[DFT-r2SCAN] interstitial F at the Σ3 (111)[1-10] symmetric tilt grain boundary in CsCl-type NiAl, 1.76 solute atoms per nm² (remark: not checked against measurements): ΔE_seg, most stable site, referenced to the like site in bulk NiAl (negative for binding) = -1.43 eV